Compound	Space group	Case	Theory	Remark	Energy of substitution [eV]
Cs2KInCl6	Fm-3m	Cd substituting for In, 1 in 4	r2SCAN+rVV10	-	2.80
monoclinic calcium pyrotantalate	#12	substitutional Zr on the Ta site, 1 in 6	DFT (PBEsol)	-	1.98
hexagonal V3GaC2 (vanadium gallium carbide)	#194	substitutional Sn on the Ga site, 1 in 8	DFT-LDA	doubtful: it includes the strain energy of another functional's geometry	0.81
NiAs-type AlP	P63/mmc	O substituting for P, 1 in 24	DFT (r2SCAN)	doubtful: two programs disagree under PBEsol	-3.23